First-principles data

RPBE-D3//r2SCAN+rVV10 gives dicobalt hexacarbonyl tert-butylacetylene adsorbed on bare monoclinic ZrO2(-111) (adsorbed without dissociation, 0.75/nm²) (remark: not checked against measurements; at best metastable, as a reacted form is lower in r2SCAN+rVV10) an adsorption energy E_ads (negative = exothermic) of -0.83 eV.
HSE06-D3//r2SCAN+rVV10 predicts that SiH3(NiPr2) on the siloxane-terminated α-quartz SiO2(0001) surface (adsorbed without dissociation, 0.70/nm²) (remark: not checked against measurements) has an adsorption energy E_ads (negative = exothermic) of -0.54 eV.
rev-vdW-DF2//r2SCAN+rVV10 gives SiH2 adsorbed on fluorinated α-Al2O3(0001), with 15.3 bridging F per nm² (coverage 0.73 per nm², intact) (remark: not checked against measurements; at best metastable, as a reacted form is lower in r2SCAN+rVV10) an adsorption energy E_ads (negative = exothermic) of -0.26 eV.
optB88-vdW//rev-vdW-DF2 predicts that N2 on NH-precovered Ru(0001) (9.8 NH/nm²) (1.02 nm² of surface per periodic cell) (remark: the same calculation in rev-vdW-DF2 missed its lab check on clean surfaces; the layer rearranges into a higher form than its reference, and a lower one may exist) has an E_ads (negative if bound) of -0.42 eV and a shift in adsorption energy vs. the clean surface (positive if weaker) of 0.31 eV.
rev-vdW-DF2 predicts that HfCl4 adsorbed on TiN(111), with a full layer of O in the places of the next N, and H on one O in three (coverage 1.08 per nm², intact) (remark: not checked against measurements; an idealized termination) has an adsorption energy E_ads (negative = exothermic) of -1.14 eV.
rev-vdW-DF2 predicts that CF3COOH adsorbed on Mo(110)-(2×1)-O with 0.5 ML O in threefold hollows (adsorbed without dissociation, 0.89/nm²) (remark: not checked against measurements; at best metastable, as a reacted form is lower in r2SCAN+rVV10) has an adsorption energy E_ads (negative = exothermic) of -0.99 eV.
rev-vdW-DF2 predicts that Hdmap adsorbed on Cu(111) (Hdmap: 1-dimethylamino-2-propanol) (remark: this method missed its lab check) has an E_ads (negative if bound) of -0.78 eV and an E_form using CH4, H2O, NH3 and H2 gases as references of 3.73 eV.
HSE06-D3//r2SCAN+rVV10 gives atomic H adsorbed on bare bixbyite Y2O3(111) (adsorbate loading of 0.52 per nm²) (remark: not checked against measurements) an adsorption energy E_ads (negative = exothermic) of -2.01 eV and an adsorption energy relative to ½ H2 of 0.26 eV.
RPBE-D3//r2SCAN+rVV10 gives B2H6/m-HfO2(-111) (clean surface) (adsorbed without dissociation, 0.76/nm²) (remark: not checked against measurements; at best metastable, as a reacted form is lower in r2SCAN+rVV10) an adsorption energy E_ads (negative = exothermic) of -0.49 eV.
HSE06-D3//r2SCAN+rVV10 predicts that ZrCp(NMe2)3 adsorbed on Si(111), with one H on each top Si atom (adsorbed without dissociation, 0.87/nm²) (remark: not checked against measurements) has an adsorption energy E_ads (negative = exothermic) of -0.75 eV.
rev-vdW-DF2//r2SCAN+rVV10 gives Mo(NMe2)4 adsorbed on β-Si3N4(0001) with 6.0 NH2 and 6.0 NH per nm² (adsorbed without dissociation, 0.67/nm²) (remark: not checked against measurements) an adsorption energy E_ads (negative = exothermic) of -0.51 eV.
ωB97M-V//r2SCAN+rVV10 gives Hf(NEtMe)4 adsorbed on bare β-Ga2O3(010) (coverage 0.49 per nm², intact) (remark: not checked against measurements; partly dissociated, with a bond stretched by over 18%; the surface is metastable, as it has a lower form; a bond of the surface opens) an adsorption energy E_ads (negative = exothermic) of -5.57 eV.
r2SCAN+rVV10 predicts that EtOH adsorbed on bare InP(110) (adsorbed without dissociation, 0.68/nm²) (remark: this method missed its lab check) has an adsorption energy E_ads (negative = exothermic) of -1.09 eV.
HSE06-D3//r2SCAN+rVV10 gives atomic O adsorbed on hydroxylated hexagonal La2O3(0001), with 10.0 OH per nm² (adsorbate loading of 0.83 per nm²) (remark: not checked against measurements; one of several forms of this termination; the surface is metastable, as it has a lower form; a bond of the surface opens) an adsorption energy E_ads (negative = exothermic) of -0.99 eV and an adsorption energy relative to ½ O2 of 1.73 eV.
r2SCAN+rVV10//rev-vdW-DF2 gives Ni(Me-amd)2 adsorbed on Ni/Si-terminated NiSi(111) (Me-amd: N,N'-dimethylacetamidinate) (remark: the same calculation in rev-vdW-DF2 missed its lab check) an E_ads (negative if bound) of -5.34 eV and a ΔE_form (ref. Ni(s), CH4(g), NH3(g), H2(g)) of 6.36 eV.
optB88-vdW//rev-vdW-DF2 gives HN(CH3)2 adspecies on the Al termination of CuAl2(001) (theta phase) (remark: the same calculation in rev-vdW-DF2 missed its lab check) an E_ads (negative if bound) of -1.25 eV and a formation energy relative to CH4(g), NH3(g) and H2(g) of 0.63 eV.